Computed values

Compound	System	Functional	Remark	Result
Si atom occupying an Cu site in amorphous Cu50Zr50	site average	PBEsol on r2SCAN geometries	the same calculation in r2SCAN missed its lab check; a learned potential made the glass; only 1 site gave a value; sites were chosen for an easy hop of the host's atom	vacancy-hop activation energy relative to Cu self-diffusion (migration barrier difference minus binding energy) 0.06 eV
bare (001) surface of monoclinic HfO2	Si atom (in H5Si2; bonded to 3 H and Si) of reacted Si2H6 (split into H5Si2 (on Hf and O) and H (on Hf)), at a coverage of 0.95/nm²	r2SCAN ΔSCF on r2SCAN+rVV10 geometries	its lab check passed, but had no case like this; the surface is metastable, as it has a lower form; other products may be lower	Si 2p3/2 binding energy (referenced to the vacuum level of the adsorbate-free surface, calibrated to one measured line) 106.05 eV
fluorinated m-ZrO2(-111), F areal density 18.0 × 10¹⁴ cm⁻²	ligand transfer F* + Si(CH3)3(NMe2) → NMe2* + SiF(CH3)3, which hands NMe2 to a top Zr atom (originally bonded to 5 F and 3 O), surface area of 1.33 nm² per cell	rev-vdW-DF2//r2SCAN+rVV10	r2SCAN+rVV10 missed its lab check on barriers; a lower path may exist; the starting site has a lower form; the surface is metastable, as it has a lower form	intrinsic barrier from the adsorbed state 1.12 eV; relative energy of the transition state, with the separated reactants as zero 0.61 eV; reverse activation barrier relative to the adsorbed products 0.94 eV; overall energy barrier, desorption included (largest energy rise from any state to any later state) 1.12 eV
MgZnO2 (Pmc21) with Sb on 3.12% of the Mg sites (6.6×10²⁰ cm⁻³)	ordered alloy, periodic array of neutral dopants, at the undoped r2SCAN lattice, no spin-orbit coupling	TASK on r2SCAN geometries	not checked against measurements; the mass is rough, as the band is strongly mixed	band velocity at the Fermi surface normalized to the undoped band's (corrected for the dopant array's band folding) 0.71